Computed values

Calculations on the gas-phase protolysis MoH2Cp2 + (CH3)2NNH2 → MoH(CH3N(CH3)NH)Cp2 + H2 with ωB97M-V//ωB97X-D3(BJ) (remark: this method missed its lab check on activation energies) yield an activation enthalpy at 298 K relative to the separated reactants on the singlet surface of 258.0 kJ/mol.